Calculated properties

At the HSE06 + transition-state theory with a kT/h prefactor level, regular aluminum-oxygen bond near the interface of amorphous HfO2 on amorphous Al2O3 (0.3 Å into the amorphous Al2O3 from interface 2, total charge 0, reaction: Al-O + H2O → Al-OH + H-O) (remark: one path at one site in one model; not checked against measurements) shows a log10 of the zero-point-corrected forward rate per second (at 125 °C) of 4.4 and a log10 of the zero-point-corrected forward rate per second (at 400 °C) of 8.1. At the HSE06 + transition-state theory with a kT/h prefactor level, V_O near the SiO2/Si0.75Ge0.25(001) interface, Si0.75Ge0.25 strained to Si (0.9 Å into the Si0.75Ge0.25 from interface 1, total charge +1, reaction: Si-H-Si → Si-Si + H on a nearby anion) (remark: one path at one site in one model; not checked against measurements) shows a log10 of the zero-point-corrected forward rate per second (at 125 °C) of -8.7, a log10 of the zero-point-corrected forward rate per second (at 400 °C) of 0.4, a log10 of the zero-point-corrected reverse rate per second (at 125 °C) of 2.4 and a log10 of the zero-point-corrected reverse rate per second (at 400 °C) of 6.9. At the HISS + transition-state theory with a kT/h prefactor level, a Si dangling bond (backed by two Si and one O) near the interface of SiO2 on Si(001) under 1.5% biaxial tension (0.7 Å into the Si from interface 2, total charge 0, reaction: Si• + H2 → Si-H + H) (remark: one path at one site in one model; the released atom ends up bonded, not free; the same calculation in HSE06 missed its lab check) shows a log10 of the zero-point-corrected forward rate per second (at 125 °C) of 6.1 and a log10 of the zero-point-corrected forward rate per second (at 400 °C) of 9.1. According to r²SCAN + transition-state theory with a kT/h prefactor, V_O near the a-SiO2/a-InGaZnO4 interface, model 2 (1.8 Å into the amorphous SiO2 from interface 1, total charge +1, reaction: among the atoms of Si-H-Si, a step that breaks In-O, In-O, Zn-O, O-Si and Si-H and forms In-O, In-O, Si-Si and O-H) (remark: one path at one site in one model; a more direct path may be much lower; more than one step, with one saddle converged; not checked against measurements) has a log10 of the zero-point-corrected forward rate per second (at 125 °C) of -30.3 and a log10 of the zero-point-corrected forward rate per second (at 400 °C) of -12.4. According to HISS + transition-state theory with a kT/h prefactor, a Si dangling bond (backed by three Si) near the interface of HfO2/SiO2 on Si(001) (0.6 Å into the Si from interface 4, the lower (001) face of Si against SiO2, total charge 0, reaction: Si• + H2O → Si-OH + H) (remark: one path at one site in one model; the released atom ends up bonded, not free; not checked against measurements) has a log10 of the zero-point-corrected forward rate per second (at 125 °C) of -1.5, a log10 of the zero-point-corrected forward rate per second (at 400 °C) of 4.6, a log10 of the zero-point-corrected reverse rate per second (at 125 °C) of 0.8 and a log10 of the zero-point-corrected reverse rate per second (at 400 °C) of 6.0. According to r²SCAN + transition-state theory with a kT/h prefactor, a defect-free Al–O bond near the amorphous Al2O3/bixbyite In2O3(001) heterointerface (0.4 Å into the amorphous Al2O3 from interface 1, total charge 0, reaction: Al-O + H2O → Al-OH + H-O) (remark: one path at one site in one model; the bonds that change differ from those named; not checked against measurements) has a log10 of the zero-point-corrected forward rate per second (at 125 °C) of -1.8, a log10 of the zero-point-corrected forward rate per second (at 400 °C) of 4.5, a log10 of the zero-point-corrected reverse rate per second (at 125 °C) of 2.2 and a log10 of the zero-point-corrected reverse rate per second (at 400 °C) of 6.8. According to HISS + transition-state theory with a kT/h prefactor, a Si dangling bond backed by two C and one N near the nitrided SiO2/4H-SiC(11-20) interface (0.6 Å into the 4H-SiC from interface 1, total charge 0, reaction: Si-H → H in one of that atom's back bonds) (remark: one path at one site in one model; the bonds that change differ from those named; the same calculation in HSE06 missed its lab check) has a log10 of the zero-point-corrected forward rate per second (at 125 °C) of -30.5, a log10 of the zero-point-corrected forward rate per second (at 400 °C) of -12.6, a log10 of the zero-point-corrected reverse rate per second (at 125 °C) of 5.3 and a log10 of the zero-point-corrected reverse rate per second (at 400 °C) of 8.6. At the HSE06 + transition-state theory with a kT/h prefactor level, O vacancy near the amorphous Al2O3/amorphous InGaZnO4 interface (0.2 Å into the amorphous InGaZnO4 from interface 1, total charge +2, reaction: H in the O vacancy + H on a nearby anion → the vacancy + H2) (remark: one path at one site in one model; not checked against measurements) shows a log10 of the zero-point-corrected forward rate per second (at 125 °C) of -5.4, a log10 of the zero-point-corrected forward rate per second (at 400 °C) of 2.3, a log10 of the zero-point-corrected reverse rate per second (at 125 °C) of 3.9 and a log10 of the zero-point-corrected reverse rate per second (at 400 °C) of 7.8. At the r²SCAN + transition-state theory with a kT/h prefactor level, a Si dangling bond (backed by three Si, a centre of the Pb family) near the interface of Si4O5N2 on (001) silicon (0.9 Å into the Si from interface 1, total charge -1, reaction: Si-H + H in a bond of the channel → bare Si + H2) (remark: one path at one site in one model; the bonds that change differ from those named; the same calculation in HSE06 missed its lab check) shows a log10 of the zero-point-corrected forward rate per second (at 125 °C) of 6.0 and a log10 of the zero-point-corrected forward rate per second (at 400 °C) of 9.1. At the r²SCAN + transition-state theory with a kT/h prefactor level, O vacancy near the amorphous HfO2/amorphous InGa3Zn2O8 interface (5.5 Å into the amorphous HfO2 from interface 2, total charge +2, reaction: H in the O vacancy + H on a nearby anion → the vacancy + H2) (remark: one path at one site in one model; not checked against measurements) shows a log10 of the zero-point-corrected forward rate per second (at 125 °C) of -7.0 and a log10 of the zero-point-corrected forward rate per second (at 400 °C) of 1.4. At the r²SCAN + transition-state theory with a kT/h prefactor level, V_O near the HfO2/Si(001) interface (0.3 Å into the amorphous HfO2 from interface 1, the upper (001) face of Si against HfO2, total charge 0, reaction: among the atoms of the O vacancy + H2, a step that breaks Si-H, Si-H and O-Hf and forms Si-H and Si-H) (remark: one path at one site in one model; a more direct path may be much lower; not checked against measurements) shows a log10 of the zero-point-corrected forward rate per second (at 125 °C) of -0.4, a log10 of the zero-point-corrected forward rate per second (at 400 °C) of 5.3, a log10 of the zero-point-corrected reverse rate per second (at 125 °C) of 3.3 and a log10 of the zero-point-corrected reverse rate per second (at 400 °C) of 7.4. At the r²SCAN+rVV10 + transition-state theory with a kT/h prefactor level, regular indium-oxygen bond near the interface of amorphous Al2O3 on amorphous In3GaZn2O8 (1.7 Å into the amorphous In3GaZn2O8 from interface 1, total charge 0, reaction: among the atoms of In-O + HF, a step that breaks In-O, Zn-O, O-Al and O-H and forms Ga-F, In-O, In-O and O-H) (remark: one path at one site in one model; a more direct path may be much lower; not checked against measurements) shows a log10 of the zero-point-corrected forward rate per second (at 125 °C) of 4.2, a log10 of the zero-point-corrected forward rate per second (at 400 °C) of 8.0, a log10 of the zero-point-corrected reverse rate per second (at 125 °C) of -6.9 and a log10 of the zero-point-corrected reverse rate per second (at 400 °C) of 1.5. According to HISS + transition-state theory with a kT/h prefactor, a near-interface O vacancy at Al2O3 on cation-terminated In0.5Ga0.5As(001) (5.8 Å into the amorphous Al2O3 from interface 1, the upper cation-terminated (001) face of In0.5Ga0.5As against Al2O3, total charge +1, reaction: H in the O vacancy → the vacancy + H on a nearby anion) (remark: one path at one site in one model; not checked against measurements) has a log10 of the zero-point-corrected forward rate per second (at 125 °C) of -19.1 and a log10 of the zero-point-corrected forward rate per second (at 400 °C) of -5.8. At the HISS + transition-state theory with a kT/h prefactor level, regular homopolar Ge-Ge bond near the GeO2/Ge(001) interface (1.1 Å into the Ge from interface 1, total charge +1, reaction: Ge-H-Ge → Ge-Ge + H on a nearby anion) (remark: one path at one site in one model; more than one step, with one saddle converged; not checked against measurements) shows a log10 of the zero-point-corrected forward rate per second (at 125 °C) of -2.4 and a log10 of the zero-point-corrected forward rate per second (at 400 °C) of 4.1. According to HISS + transition-state theory with a kT/h prefactor, a Si dangling orbital (•Si≡Ge2Si) in the near-interface region of HfO2/SiO2 on (001)-oriented Si0.75Ge0.25 strained to the Si lattice (0.6 Å into the Si0.75Ge0.25 from interface 4, the lower (001) face of Si0.75Ge0.25 against SiO2, total charge 0, reaction: Si• + HF → Si-F + H) (remark: one path at one site in one model; a route with other bond changes is lower; the released atom ends up bonded, not free; not checked against measurements) has a log10 of the zero-point-corrected forward rate per second (at 125 °C) of -7.6, a log10 of the zero-point-corrected forward rate per second (at 400 °C) of 1.0, a log10 of the zero-point-corrected reverse rate per second (at 125 °C) of -8.7 and a log10 of the zero-point-corrected reverse rate per second (at 400 °C) of 0.3. At the r²SCAN + transition-state theory with a kT/h prefactor level, a regular Hf-O bond near the interface of amorphous HfO2 on amorphous SiO2 (2.1 Å into the amorphous HfO2 from interface 1, total charge 0, reaction: Hf-O + H2 → Hf-H + H-O) (remark: one path at one site in one model; not checked against measurements) shows a log10 of the zero-point-corrected forward rate per second (at 125 °C) of -12.2, a log10 of the zero-point-corrected forward rate per second (at 400 °C) of -1.7, a log10 of the zero-point-corrected reverse rate per second (at 125 °C) of 10.9 and a log10 of the zero-point-corrected reverse rate per second (at 400 °C) of 12.0. At the HSE06 + transition-state theory with a kT/h prefactor level, regular hafnium-oxygen bond near the interface of amorphous HfO2 on amorphous InGaZn4O7 (0.9 Å into the amorphous HfO2 from interface 1, total charge 0, reaction: Hf-O + H2 → Hf-H + H-O) (remark: one path at one site in one model; the reactants have a lower arrangement; not checked against measurements) shows a log10 of the zero-point-corrected forward rate per second (at 125 °C) of 11.0 and a log10 of the zero-point-corrected forward rate per second (at 400 °C) of 12.0. According to r²SCAN + transition-state theory with a kT/h prefactor, a threefold-coordinated Si atom with one dangling bond and three N neighbours, near the interface between Si3N4 and the polar faces of GaN (1.0 Å into the amorphous Si3N4 from interface 2, the N face, (000-1), of GaN against Si3N4, total charge 0, reaction: Si-H + HF → Si-F + H2) (remark: one path at one site in one model; not checked against measurements) has a log10 of the zero-point-corrected forward rate per second (at 125 °C) of -10.8, a log10 of the zero-point-corrected forward rate per second (at 400 °C) of -0.9, a log10 of the zero-point-corrected reverse rate per second (at 125 °C) of -9.2 and a log10 of the zero-point-corrected reverse rate per second (at 400 °C) of 0.1. At the r²SCAN + transition-state theory with a kT/h prefactor level, regular gallium-oxygen bond near the interface of amorphous HfO2 on amorphous InGaZnO4 (1.4 Å into the amorphous InGaZnO4 from interface 1, total charge 0, reaction: among the atoms of Ga-O + HF, a step that breaks Ga-O, In-O, In-O, In-O, In-F, In-O, In-O, Zn-O, Zn-O, O-Hf, O-Hf and Hf-O and forms Ga-F, Ga-O, Ga-O, Ga-O, In-O, In-O, In-O, In-O, Zn-O, O-Hf, Hf-O, Hf-O and Hf-H) (remark: one path at one site in one model; a more direct path may be much lower; may include a change elsewhere in the stack; not checked against measurements) shows a log10 of the zero-point-corrected forward rate per second (at 125 °C) of -4.0, a log10 of the zero-point-corrected forward rate per second (at 400 °C) of 3.1, a log10 of the zero-point-corrected reverse rate per second (at 125 °C) of 10.6 and a log10 of the zero-point-corrected reverse rate per second (at 400 °C) of 11.8. At the HISS + transition-state theory with a kT/h prefactor level, a Ge dangling bond (backed by two Si and one Ge) near the interface of SiO2 on relaxed Si0.5Ge0.5(001) (0.9 Å into the Si0.5Ge0.5 from interface 1, total charge +1, reaction: Ge-H + H in a bond of the channel → bare Ge + H2) (remark: one path at one site in one model; the same calculation in HSE06 missed its lab check) shows a log10 of the zero-point-corrected forward rate per second (at 125 °C) of -2.4, a log10 of the zero-point-corrected forward rate per second (at 400 °C) of 4.1, a log10 of the zero-point-corrected reverse rate per second (at 125 °C) of 6.8 and a log10 of the zero-point-corrected reverse rate per second (at 400 °C) of 9.6.